Simulation summary

| compound | space group | case | functional | remark | calculated band gap [eV] | experiment |
|---|---|---|---|---|---|---|
| tetragonal BaPt₂As | I4̄2d, no. 122 | - | r²SCAN+SOC | - | 0.00 | - |
| InAl3P4 | Amm2 | +2% biaxial strain in the (100) plane | GW (G₀W₀@LDA) | - | 1.92 | - |
| monoclinic Cu₄AlGa₂BS₈ | C2, no. 5 | - | DFT (PBEsol) | - | 1.43 | - |
| orthorhombic W₂Ru₅Ni | Amm2, no. 38 | under biaxial strain of -1% in the (001) plane | HSEsol | - | 0.00 | - |
| tetragonal ZrSnS₄ | P4̄m2, no. 115 | - | SCAN0 | - | 2.65 | - |
| cubic silane | I4̄3m, no. 217 | under biaxial strain of -1.6% in the (111) plane | HSE06+D3 | - | 8.18 | - |
| Tl2SnSeTe | P21/m | on the lattice of K2SnSeTe | DFT (PBEsol) | - | 0.42 | - |
| monoclinic In₂Cu₂Hf₂Se₅S | Pm, no. 6 | +1.5% [100] uniaxial strain | HSE06 hybrid DFT | - | 0.95 | - |
| rhombohedral ordered AlAs₀.₃₇₅Sb₀.₆₂₅ | R3m, no. 160 | R3m-ordered, unlike-pair fraction 38% | r2SCAN meta-GGA | - | 0.76 | - |
| cubic TiMo₃ | Fm3̄m, no. 225 | +3% equibiaxial strain in (111), other strain components zero | r2SCAN meta-GGA | - | 0.00 | - |
| monoclinic InGa₃Al₄N₂P₆ | Cm, no. 8 | - | HSE12s | - | 0.00 | - |
| orthorhombic KLaHf₂O₆ | Amm2, no. 38 | - | DFT (PBEsol) | - | 3.48 | - |
| GaB3N2As2 | Pmm2 | - | GW (G₀W₀@r²SCAN) | - | 0.36 | - |
| monoclinic Hf₂PtS₂Se₄ | Cm, no. 8 | +1% [001] uniaxial strain | HSE06+D3(BJ) | - | 1.50 | - |
| Cu2Cd2SSe3 | Cmmm | - | r2SCAN meta-GGA | - | 0.00 | - |
| monoclinic SnSO₃ | P2₁/m, no. 11 | - | HSE06@PBE | - | 3.92 | - |
| tetragonal NpAsTe | P4/nmm, no. 129 | +2% [001] uniaxial strain | DFT-LDA | - | 0.00 | - |
| Zr6FeCd5 | Immm | at 6 GPa | HSE06 hybrid DFT | - | 0.00 | - |
| triclinic C₁₈H₄F₄N₄S₄ | P1̄, no. 2 | - | HSE06+D3 | - | 2.01 | - |
| NiAs-type IrSn | - | under biaxial strain of +0.75% in the (112̄0) plane | r2SCAN meta-GGA | - | 0.00 | - |
| monoclinic WTiS₄ | Cm, no. 8 | - | HSEsol | - | 0.00 | - |
| trigonal Ti₅Mo | P3̄m1, no. 164 | - | r²SCAN+SOC | - | 0.00 | - |
| IrCu5 | R32 | -2.25% biaxial strain in the (10-10) plane | DFT (PBEsol) | - | 0.00 | - |
| orthorhombic YNbIr₂Sb₂ | Pmn2₁, no. 31 | - | HSE06 hybrid DFT | - | 1.26 | - |
| rhombohedral CdHfF₆ | R3̄, no. 148 | - | M06-SX | - | 8.78 | - |
| rhombohedral PbBi₂HfO₆ | R3, no. 146 | - | SCAN | - | 2.42 | - |
| hexagonal lead telluride | P6₃mc, no. 186 | at the lattice parameters of HgTe | PBE0 | doubtful | 1.24 | unstrained PbTe (phase not stated): band gap = 0.29 eV (298 K, direct, at L, optical absorption) |
| Co3Pt2Si5 | P4/mmm | - | DFT-LDA | - | 0.00 | - |
| cubic CmPd₃ | Pm3̄m, no. 221 | +1.5% [110] uniaxial strain | HSE06 hybrid DFT | - | 0.00 | - |
| orthorhombic La₃ScTi₅Ga₆ | F222, no. 22 | - | r2SCAN meta-GGA | - | 0.00 | - |
| Ta4Ni | I4/m | on the lattice of Ta4Pd | HISS | - | 0.00 | - |
| rhombohedral In₇As₄Sb₃ | R3, no. 146 | - | PBEsol0 | - | 1.03 | - |